Calculations on GaIn3Mg2O8 (R-3m) with r2SCAN+D4 yield a lowest zone-centre optic mode frequency (negative when imaginary) of 88.67 cm-1, an average high-frequency dielectric constant of 3.620, an isotropically averaged refractive index n(λ → ∞) of 1.903 and a birefringence (ne − no) of 0.003.

With r2SCAN, we obtain for Co5Mo (Cmmm) (on the lattice of MoPd5) (remark: doubtful) a lowest zone-centre optic mode frequency (negative when imaginary) of 73.26 cm-1.

With PBEsol, we obtain for CoZr2 (I4/mcm) a lowest zone-centre optic mode frequency (negative when imaginary) of 77.43 cm-1.

With PBEsol, we obtain for SnCd2SiP4 (I-4) (+2.4% biaxial strain in the (110) plane, other dimensions held) a lowest zone-centre optic mode frequency (negative when imaginary) of 62.65 cm-1.

Calculations on CaHN (I4mm) with PBEsol yield a lowest zone-centre optic mode frequency (negative when imaginary) of 243.0 cm-1, an average high-frequency dielectric constant of 4.683 and an isotropically averaged refractive index n(λ → ∞) of 2.164.

Calculations on YLiTl2I6 (Fm-3m) with SevenNet-0 (machine-learned potential) yield a lowest zone-centre optic mode frequency (negative when imaginary) of -33.73 cm-1.

Calculations on Ca3SeC3 (Cmmm) with PBEsol+D4 yield a lowest zone-centre optic mode frequency (negative when imaginary) of 45.48 cm-1.

With r2SCAN, we obtain for VNi2Al (Fm-3m) a lowest zone-centre optic mode frequency (negative when imaginary) of 126.2 cm-1.

Calculations on MgBaGeSe4 (P4/nbm) with r2SCAN yield a lowest zone-centre optic mode frequency (negative when imaginary) of 32.70 cm-1, an average high-frequency dielectric constant of 4.583, an isotropically averaged refractive index n(λ → ∞) of 2.141 and a birefringence (ne − no) of 0.007.

With PET-OMAD-S+D3(BJ) (machine-learned potential), we obtain for YHBrI (P6_3mc) (+2% uniaxial strain along [0001]) a lowest zone-centre optic mode frequency (negative when imaginary) of 20.54 cm-1.

With r2SCAN+D3(BJ), we obtain for AgKF2 (P6_3/mmc) (+3% biaxial strain in the (11-20) plane) a lowest zone-centre optic mode frequency (negative when imaginary) of 24.17 cm-1, an average high-frequency dielectric constant of 2.568 and an isotropically averaged refractive index n(λ → ∞) of 1.603.

With PBEsol, we obtain for magnesium telluride (MgTe) (P4_2/mnm) (at 2 GPa) a lowest zone-centre optic mode frequency (negative when imaginary) of -29.77 cm-1.

Calculations on Ga3BP3Sb (P3m1) with r2SCAN yield a lowest zone-centre optic mode frequency (negative when imaginary) of 45.69 cm-1.

Calculations on PbSiCSn (R3m) with r2SCAN yield a lowest zone-centre optic mode frequency (negative when imaginary) of 20.40 cm-1.

Calculations on IrBa (R-3m) with HSE06 (remark: doubtful) yield a lowest zone-centre optic mode frequency (negative when imaginary) of -125.0 cm-1.

Calculations on NiIr4 (Immm) with r2SCAN yield a lowest zone-centre optic mode frequency (negative when imaginary) of 105.9 cm-1.